Crystal & Symmetry & Case & Functional & m*$_{DOS}$,e (HSE06) [mₑ] \\
\hline
Ag$_2$HgGeTe$_4$ & I$\bar{4}$, no. 82 & - & HSE06 with spin-orbit coupling where it matters, at 300 K & 0.04 \\
SnP$_2$S$_6$ & R3, no. 146 & carriers: electrons & HSE06 with spin-orbit coupling where it matters, at 300 K & 0.49 \\